Compound  System  Functional  Remark  Passivation reaction energy Er (products minus reactants) using O2 molecules as the reference, with the Fermi level halfway between the GaN band edges [eV]  Passivation reaction energy (negative if exothermic) from H2O, releasing H2 (Fermi level at mid-gap of GaN) [eV]
Ga dangling bond with three N back-bonds plus an added O atom near the interface between Al2SiO5 and GaN(0001)  0.8 Å into the GaN from its (0001) gallium-face interface with Al2SiO5 (interface 1)  HISS  one site in one model; the site was built around H, so may be tight; a lower structure may be missing; the passivant also bonds to other atoms; includes a wider rearrangement of the stack; not checked against measurements  -1.75  1.01